{"compound": "PdPt₂Au₂", "space_group": "Pmmn, #59", "method": "DFT-r2SCAN", "remark": "the magnetic order is undecided", "net magnetic moment [μB/atom]": 0.1}
{"compound": "WPd₂Ag", "space_group": "P6₃/mmc, #194", "method": "DFT-r2SCAN", "net magnetic moment [μB/atom]": 0.0}
{"compound": "BaV₂O₆", "space_group": "Pmc2₁, #26", "method": "DFT-r2SCAN", "net magnetic moment [μB/atom]": 0.0}
{"compound": "Hf₄Ta₄Si₉P₃S₄", "space_group": "P4mm, #99", "method": "DFT-r2SCAN", "net magnetic moment [μB/atom]": 0.0}
{"compound": "Th₃Ni₃As₄", "space_group": "I-43d, #220", "method": "r2SCAN+rVV10", "net magnetic moment [μB/atom]": 0.0}
{"compound": "CsNbO₃", "space_group": "P4mm, #99", "method": "DFT-HSE06", "net magnetic moment [μB/atom]": 0.0}
{"compound": "Cu₇S₄", "space_group": "P-43m, #215", "method": "DFT-r2SCAN", "net magnetic moment [μB/atom]": 0.0}
{"compound": "Lu2S3", "space_group": "R-3m", "method": "r2SCAN+D4", "net magnetic moment [μB/atom]": 0.0}